DFT results

- WSSe homobilayer stacked AbA AbA, atomic sequence S-W-Se-Se-W-S from the bottom, 4 GPa pressure applied perpendicular to the layers, first letter is the lowest site, anion sites in capitals: optB86b-vdW (remark: not checked against measurements; sensitive to the choice of valence shells) generalized stacking fault energy (enthalpy) relative to AbA BcB 186.27 meV per unit cell, vertical separation between the closest atomic planes of neighboring layers 3.438 Å